Computed values

compound  space group  case  theory  remark  result
K5H3F2  C2/m  -  PBEsol+D3  doubtful  direction-averaged hole mass mh (harmonic mean) 1.769 m_0
orthorhombic Co2Si  -  Co-site Ga (Ga_Co) (site 2 of 2), 1-in-16 replacement  r²SCAN  -  mean density of states in a window of roughly ±0.4 eV centred on EF 0.565 states/eV per atom; spin polarization near the Fermi level -27.09 %; total spin magnetic moment of the cell 9.357 Bohr magnetons; highest spin magnetic moment among all atomic sites 1.111 Bohr magnetons
Mo5W2(101) slab  I4/mmm  9.3-Å-thick slab  HSE06  doubtful  mean density of states in a window of roughly ±0.2 eV centred on EF 0.554 states/eV per atom
PtSe2Br2  C2/m  -  HSE06+D3  -  calculated energy gap 1.29 eV